Calculated properties

Q: What does PET-OMat-S (machine-learned potential) give for TaCo (space group Pm-3m) (-3% biaxial strain in the (001) plane, other dimensions held) (remark: not the ground state)?
A: The energy relative to the unstrained cell is 35.58 meV/atom and the mean in-plane stress, positive in tension is -13.98 GPa.

Q: What does r²SCAN give for Fr2CuCl5 (space group P4/mmm)?
A: The volume is 34.3 Å³/atom.